Calculated properties

Task: estimate the r²SCAN molecular dynamics result for one impact of a neutral 5 eV H atom on reconstructed a-Al₂O₃ surface with F (incident along the normal, on a line that passes 1.32 Å from F 0.7 Å above the top and 1.45 Å from Al 0.5 Å below the top, slab at 0 K, depths below the host's highest atom, negative above it) (remark: one trajectory, not a mean; a learned potential made the glass).
Answer: kinetic energy of the projectile (at 0.3 fs) 5.01 eV, kinetic energy of the projectile (at 2.3 fs) 5.00 eV, kinetic energy of the projectile (at 4.4 fs) 4.88 eV, kinetic energy of the projectile (at 6.4 fs) 4.55 eV, kinetic energy of the projectile (at 8.6 fs) 4.14 eV and kinetic energy of the projectile (at 10.8 fs) 3.47 eV

Q: What does r²SCAN+rVV10 on rescaled r²SCAN geometries give for the V_O–N complex in tetragonal iridium oxide (IrO₂) in P4₂/mnm, #136 (remark: not checked against measurements)?
A: The log10 of the vacancies per host atom needed to trap half of the N (100 °C) is -76.7, the log10 of the vacancies per host atom needed to trap half of the N (400 °C) is -42.5 and the log10 of the vacancies per host atom needed to trap half of the N (800 °C) is -26.6.